DFT results

crystal & space group & system & theory & remark & result \\
\hline
monoclinic HfO$_2$ & - & B atom occupying a Hf lattice site & DD-RSH-CAM & - & distance from the B atom to its nearest neighbour, O (charge +3) 1.37 Å; displacement of the B atom from the lattice site (charge +3) 1.29 Å; distance from the B atom to its nearest neighbour, O (charge 0) 1.36 Å; displacement of the B atom from the lattice site (charge 0) 1.30 Å; distance from the B atom to its nearest neighbour, O (charge -1) 1.36 Å; displacement of the B atom from the lattice site (charge -1) 1.27 Å \\
a-InGaO (In:Ga = 2:1) & - & O atom (bonded to 2 In and 1 Ga at 1.86 to 2.14 Å) (the higher in coupling of 2 such), defect-free, quenched sample 2 & r2SCAN with semicore states & such values missed their lab check; a learned potential made the glass & quadrupole coupling C_Q of ¹⁷O 5.76 MHz \\
step BH$_3$* + Cl* → BH$_2$* + HCl* on Rh(111) with a preadsorbed Cl coverage of 4.0 nm⁻² & - & 1.01 nm² cell & harmonic transition-state theory on RPBE//rev-vdW-DF2 & an adsorbed state may be short-lived; only an estimate, as no saddle converged & log10 of the backward rate constant in s⁻¹ (300 °C, per site at unit coverages) 12.3 \\
tetragonal (P42/nmc) HfO2 with Ti on 6.25% of the cation sites & - & clamped to the polar phase's (111) plane at +1% biaxial strain, in its own lowest orientation, one quasi-random Hf30Ti2O64 cell & DFT (r2SCAN) & the same calculation in r2SCAN+rVV10 missed its lab check; the tetragonal cell is distorted, and is tetragonal only on average & mean static permittivity (at fixed strain) 56.2; static permittivity normal to the film (at fixed strain, with its fourfold axis at about 55° to the film's normal) 65.6; lowest principal static permittivity (at fixed strain) 18.5; middle principal static permittivity (at fixed strain) 48.5; highest principal static permittivity (at fixed strain) 101.6 \\
an isolated pair of neutral H and Ni atoms & - & lowest electronic state found, head-on collision, by centre-of-mass energy & scalar-relativistic r2SCAN & not checked against measurements & distance of closest approach (at 1 eV) 0.974 Å; distance of closest approach (at 3 eV) 0.907 Å; distance of closest approach (at 10 eV) 0.770 Å; distance of closest approach (at 30 eV) 0.601 Å; distance of closest approach (at 100 eV) 0.4196 Å; distance of closest approach (at 300 eV) 0.2814 Å \\
clean Pt(111) surface & - & etch step CH3F(g) → CH3 (on 1 Pt) + F (on 1 Pt) (CH3F breaking its C-F bond), 1.07 nm² cell & RPBE//r2SCAN+rVV10 & not checked against measurements; its electronic state is in doubt & adsorption energy before reaction (negative if bound) 0.18 eV; reaction energy (from the separated reactants to the product) 0.45 eV \\
Al-terminated Al$_3$Ti(110) surface with one Al atom at 4.0 Å depth replaced by B & - & - & rev-vdW-DF2 & - & height of B above the clean surface's top atoms -3.99 Å; displacement of B from the lattice site 0.03 Å; distance from B to the nearest Ti 2.41 Å; distance from B to the nearest Al 2.86 Å; Bader charge of B -1.23 e; largest displacement of a host atom 0.33 Å \\
pristine Ge(100) with tilted dimers in a p(2×2) arrangement & - & reaction Ge2H6 → GeH3* + GeH3*, 1.28 nm² cell & r2SCAN+rVV10 & this method missed its lab check on barriers; a lower path may exist & activation barrier (from the adsorbed state) 0.92 eV; transition-state energy (relative to the separated reactants) 0.30 eV \\
SiFI3 on the silicon-terminated (021) surface of C49-phase TiSi2 (lattice parameters a < c < b) & - & - & rev-vdW-DF2 & some starts fell apart, so it may be short-lived & F-Si bond length within the adsorbate 1.60 Å; longest Si-I bond length within the adsorbate 2.45 Å \\
Be-substituted rocksalt MgO (4 Be_Mg per 16-f.u. cell) & - & lowest arrangement found, stress-free, space group Pmn21, pseudocubic axes a ≤ b ≤ c, single domain at 0 K and fixed strain & r2SCAN+rVV10 with PBEsol's Born charges and ε∞ & this method missed its lab check; r2SCAN+rVV10 misses the rise in permittivity seen in real (Be,Mg)O films & lowest principal static permittivity 8.08; middle principal static permittivity 8.63; highest principal static permittivity 8.93 \\
monoclinic Ga$_2$O$_3$ & - & Al atom occupying a Ga lattice site, on the 4i site with 4 O neighbours at a mean 1.85 Å & DFT (r2SCAN) & - & distance from the Al atom to its nearest neighbour, O (charge 0) 1.77 Å; displacement of the Al atom from the lattice site (charge 0) 0.01 Å \\
a shorted capacitor of tetragonal (P4mm) BaTiO3 (001) between Ni-ended NiAl(001) electrodes & - & 16 cation planes thick, ending in TiO2 below and BaO above, CsCl-type NiAl strained to fit the film, abrupt single-domain model, polarized toward the top interface, at the interface that the polarization points away from & r2SCAN+rVV10 & not checked against measurements & areal density of contacts from the film's O to the electrode's Ni 12.7 per nm²; shortest length of contacts from the film's O to the electrode's Ni 1.89 Å; mean length of contacts from the film's O to the electrode's Ni 1.89 Å; areal density of contacts from the film's Ti to the electrode's Ni 25.4 per nm²; shortest length of contacts from the film's Ti to the electrode's Ni 2.82 Å; mean length of contacts from the film's Ti to the electrode's Ni 2.82 Å \\
anatase TiO2 & - & (112) film at -0.5% biaxial strain, space group C2/c, the ideal anatase cell's axes a ≤ b & DFT (LDA) & the same calculation in r2SCAN+rVV10 missed its lab check; r2SCAN+rVV10 missed a lab check of how strain shifts anatase's soft mode & soft-mode frequency along a 240 cm-1; soft-mode frequency along b 240 cm-1; soft-mode frequency along c 349 cm-1; soft-mode share of the ionic permittivity along a 0.39; soft-mode share of the ionic permittivity along b 0.39; soft-mode share of the ionic permittivity along c 1 \\
intermediate in the aqueous cleavage of the Si-H bond of SiH(SiH3)2-H (a cluster model of silicon) by OH⁻ & - & 1 further explicit water, etchant at 1 mol/L, associative path; at this point: adduct & ωB97M-V/SMD//B3LYP-D4 & - & Si-H Wiberg bond order (bond to the leaving group) 0.88; intrinsic atomic orbital charge on the central Si 0.57 e; intrinsic atomic orbital charge on the leaving H -0.19 e; Si-O Wiberg bond order (new bond) 0.43 \\
amorphous InGaZnO_x (In/Ga/Zn molar ratio 1/3/6) & - & O atom (bonded to 4 Zn; 3.56 Å from the defect) at an O vacancy holding two H (charge +2; as one H on metal and a hydroxyl; the missing O was bonded to 1 Ga and 3 Zn; nearest metals Ga at 1.7 Å, Zn at 2.0 Å, Zn at 2.1 Å, Zn at 2.4 Å and Ga at 3.3 Å) & DFT (r2SCAN) & not checked against measurements; a learned potential made the glass; includes a lasting rearrangement of the glass; without the cell's charged background, about 0.2 eV higher per unit of positive charge; with the core hole its sign may differ & initial-state O 1s binding-energy shift (relative to its element's mean in the defect-free film) -0.12 eV; initial-state O 1s binding-energy shift (relative to the same atom without the defect) 0.18 eV \\
gas-phase dissociation InH2(NEt2) → InH(NEt2) + H & - & - & ωB97M-V//ωB97X-D3(BJ) & not checked against measurements & bond dissociation energy at 0 K 3.07 eV \\
amorphous In-Ga-Zn oxide (In:Ga:Zn = 1:4:1) & - & O atom (neighbours Ga at 1.80 Å (which has 4 O), Ga at 1.83 Å (4 O), In at 2.32 Å (4 O); 2.3 Å from the defect) at an O vacancy (charge +1; the missing O was bonded to 1 In and 2 Ga; nearest metals In at 1.2 Å, Ga at 2.6 Å, Ga at 3.1 Å, Ga at 3.3 Å and Zn at 3.4 Å) & LAK on r2SCAN geometries & a learned potential made the glass; this form is never the stable one in HSE06 & net s spin on the atom (in its PAW sphere) 0.008 electrons; net p spin on the atom (in its PAW sphere) 0.054 electrons \\
HCN on Al/Ir-terminated IrAl(110) & - & - & optB88-vdW//rev-vdW-DF2 & the same calculation in rev-vdW-DF2 missed its lab check & adsorption energy (negative if bound) -1.08 eV; formation energy (against CH4(g), NH3(g) and H2(g)) 2.01 eV \\
electron-attachment-induced fragmentation of gaseous Cr(PF$_3$) into PF$_3$⁻ and a neutral chromium atom & - & - & CCSD(T)//ωB97X-D3(BJ) & not checked against measurements & thermochemical threshold energy at 0 K 0.48 eV \\
acid dissociation [Ga(C$_6$H$_6$O$_7$)(H$_2$O)$_4$]⁺(aq) ⇌ [Ga(C$_6$H$_5$O$_7$)(H$_2$O)$_3$](aq) + H$_2$O + H⁺(aq) & - & ligand, in any protonation state: citrate & ωB97M-V/SMD//B3LYP-D4 with 12 explicit outer waters & this method missed its lab check; the method's mean absolute error on like measurements is 1.6 log units & pKa at 25 °C 2.7; standard Gibbs energy of reaction at 25 °C 15.4 kJ/mol \\
a-InGaO (In:Ga = 1:1) & - & Ga atom (neighbours O at 1.89, 1.89, 1.93 and 1.97 Å; H at 1.65 Å; nearest metal Ga at 3.00 Å; 1.65 Å from the defect) at interstitial H (charge -1; as H on metal; nearest metals Ga at 1.7 Å, Ga at 2.2 Å, In at 2.3 Å, In at 2.9 Å and Ga at 3.1 Å) & HSE06 on r2SCAN geometries & such values missed their lab check; a learned potential made the glass; usually not the lowest form at this charge; includes a lasting rearrangement of the glass & quadrupole coupling C_Q of ⁷¹Ga 23.8 MHz; field-gradient asymmetry η 0.45 \\
the aqueous cleavage of the Si-N bond of Si(NH2)2F-NHSiH3 (a cluster model of silicon nitride) by HF2⁻ & - & 6 further explicit waters, etchant at 1 mol/L, associative path & ωB97M-V/SMD//B3LYP-D4 & this method missed its lab check & electronic energy of the third intermediate relative to the separated reactants (adduct) -74.2 kJ/mol; electronic energy of the fourth transition state relative to the separated reactants (Si-N breaks) -45.7 kJ/mol; electronic energy of the product complex relative to the separated reactants -128.6 kJ/mol \\
gas-phase reaction GaMe3(NH3) → GaMe3 + NH3 & - & - & a collision-limit estimate on r2SCAN-D4//PBE0-D3(BJ) & not checked against measurements & log10 of an upper bound on the high-pressure rate constant in s⁻¹ (200 °C) 9.8; log10 of an upper bound on the high-pressure rate constant in s⁻¹ (300 °C) 11.0; log10 of an upper bound on the high-pressure rate constant in s⁻¹ (400 °C) 11.9 \\
amorphous SiO$_2$ with 4.1 OH/nm² & - & reaction [C8H10O2Si]H* + RuO4 → [C8H10O2Si]ORuO2(OH)* at a full inhibitor layer of trimethoxy(phenyl)silane (bound by SiPh(OMe)3 + H* → SiC8H11O2* + CH4O; 2.1 per nm²), less one molecule per cell,, 1.45 nm² cell & optB88-vdW//r2SCAN+rVV10 & not checked against measurements; a lower path may exist; one patch of a glass that a learned potential made; the reference layer relaxed to a lower form; the slab has a lower form & transition-state energy (relative to the separated reactants) 0.45 eV; activation barrier (from the adsorbed state) 1.12 eV \\
freestanding (101)-oriented tetragonal ZrO$_2$ (P42/nmc) thin film with a thickness of 5 cation layers & - & indexed on a 3.6 × 3.6 × 5.2 Å cell, with 1 H2O taken up on each face per 45 Å² cell & r2SCAN+rVV10 & not checked against measurements & change from the bulk in the spacing between cation layers 1 and 2 (counted from the surface, mean of both faces) -0.5 %; change from the bulk in the spacing between cation layers 2 and 3 (counted from the surface, mean of both faces) 0.0 % \\
4H-SiC & P6$_3$mc, #186 & Ta interstitial defect, net spin 1 μB at charge +2 and 0 μB at charge +1 & HISS & such values missed their lab check & relaxation energy (charge +2, from the geometry of charge +1) 0.36 eV; Huang Rhys factor (charge +2, from the geometry of charge +1) 8.8; effective phonon energy (charge +2, along the +2/+1 configuration coordinate) 33 meV; relaxation energy (charge +1, from the geometry of charge +2) 0.36 eV; Huang Rhys factor (charge +1, from the geometry of charge +2) 8.6; effective phonon energy (charge +1, along the +2/+1 configuration coordinate) 34 meV \\
clean Mo(110) & - & reaction AlCl3 → AlCl2* + Cl* (dissociative adsorption), 1.12 nm² cell & rev-vdW-DF2//r2SCAN+rVV10 & not checked against measurements & adsorption energy before reaction (negative if bound) -2.44 eV \\
elementary step cyclo[CCHCHCHCHCH]* → cyclo[CCCHCHCHCH]* + H* on the Ir(211) surface & - & - & harmonic transition-state theory on rev-vdW-DF2 & this method missed its lab check on barriers & log10 of the forward rate constant in s⁻¹ (200 °C) 4.1; log10 of the forward rate constant in s⁻¹ (300 °C) 5.7; log10 of the forward rate constant in s⁻¹ (400 °C) 6.8; log10 of the backward rate constant in s⁻¹ (300 °C, per site at unit coverages) 4.8 \\
La$_4$RuCd & F-43m, #216 & r2SCAN structure & hybrid DFT (HSE06) & - & mean Fermi velocity 1.93 ×10⁵ m/s \\
the gas-phase dissociation MoF2(OH)⁺ → MoF(OH) + F⁺ & - & - & ωB97M-V//ωB97X-D3(BJ) & not checked against measurements & dissociation energy at 0 K 14.26 eV \\
a-GaZnO (Ga:Zn = 2:1) & - & Zn atom (neighbours O at 1.94, 1.95 and 2.00 Å; nearest metal Ga at 2.94 Å; 2.58 Å from the defect) at an O vacancy (charge +1; the missing O was bonded to 2 Ga and 2 Zn; nearest metals Ga at 2.2 Å, Ga at 2.3 Å, Zn at 2.4 Å, Zn at 2.6 Å and Ga at 3.5 Å) & HSE06 on r2SCAN geometries & not checked against measurements; a learned potential made the glass; the isotropic part lacks core polarization; this form is never the stable one in HSE06 & isotropic ⁶⁷Zn hyperfine coupling 81.6 MHz; principal ⁶⁷Zn hyperfine value (smallest in size) 74.8 MHz; principal ⁶⁷Zn hyperfine value (middle in size) 76.8 MHz; principal ⁶⁷Zn hyperfine value (largest in size) 93.2 MHz \\
the reaction Ta(CH3)3Cl2(g) + 7 SiH4(g) → TaSi2(s) + 3 SiH3CH3(g) + 2 SiH3Cl(g) + 13/2 H2(g) & - & - & optB88-vdW//rev-vdW-DF2 & this method missed its lab check, putting depositions too far uphill & electronic reaction energy -2.84 eV; reaction free energy with each gas at 1 bar (200 °C) -4.63 eV; reaction free energy with each gas at 1 bar (300 °C) -4.98 eV; reaction free energy with each gas at 1 bar (400 °C) -5.35 eV \\